Simulation summary

Within rVV10, a sheet of ZrV2Te6 (C2/m) (1 layer) (remark: doubtful: the cells may differ in a second way, such as a distortion that only some of them made, so their differences needn't come from the stated change) is found to have an average DOS within approximately ±0.2 eV of the Fermi level of 0.562 states/eV per atom, a spin polarization ratio near the Fermi energy of 62.46 % and a largest atomic spin magnetic moment of 1.460 μ_B.

SbSeCl (P2₁/m) was studied in PET-OMat-S+D3(BJ) (machine-learned potential), where its volume equals 28.2 A^3/atom.

Within vdW-DF-C09, the (100) facet of HgZnTe₂ (Pna2₁) (film 11.5 angstroms in thickness) is found to have an electron affinity of 4.08 eV.

Within PET-MAD-S 1.6 (machine-learned potential), an As_{P} center in BaCu₄P₂ (C2/m) (sublattice concentration 1/10) is found to have a ΔE_sub of 0.25 eV.

An Au_{Cu} center (site 5 of 5) in Pt₄NiCu₁₁ (Fmmm) (sublattice concentration 1/22) was studied in DFT-PBEsol, where its average DOS within approximately ±0.4 eV of the Fermi level equals 0.669 states/eV per atom.

Within r2SCAN+D4, the (100) surface of Cd2ZnS2Te (Imm2) (4.1 Å film) is found to have an electron affinity of 3.41 eV.

Within EAM (force field), TiCo (Immm) (remark: doubtful: it relaxed to a cell whose proportions differ from the given one's by over 8%) is found to have a volume of 14.6 A^3/atom.

HfAgAu₇ (Fmm2) was studied in MACE-MPA-0 (machine-learned potential), where its arithmetic mean of the Voigt and Reuss shear moduli equals 22.65 GPa, its Young's modulus E in the Hill approximation equals 63.96 GPa, its largest normal-mode wavenumber at the simulation cell's Brillouin-zone center equals 130.6 cm⁻¹, its Poisson's ratio (Voigt–Reuss–Hill average) equals 0.412, its polycrystalline longitudinal sound velocity equals 2.996 km/s and its polycrystalline transverse sound velocity equals 1.161 km/s.

SrCa₅O₆ (C2/m) was studied in vdW-DF-cx (remark: doubtful: it includes the strain energy of another functional's geometry), where its ΔEf equals -3.26 eV atom⁻¹.

Fe substituting for Mn in RbK2Mn2F7 (I4/mmm) (1 in 4) was studied in DFT-PBEsol (remark: not the ground state), where its ΔE_sub equals 1.28 eV.

Within r2SCAN+D3(BJ), rhombohedral BaBiO3 (R-3) is found to have a computed widest DOS gap near the Fermi level EF of 0.368 eV and a computed E_LUMO − E_HOMO of 0.368 eV.

The (112̄0) facet of SrGeF (R3̄m) (film 8.1 angstroms in thickness) was studied in DFT-HSE06, where its computed VBM–CBM gap equals 0.74 eV.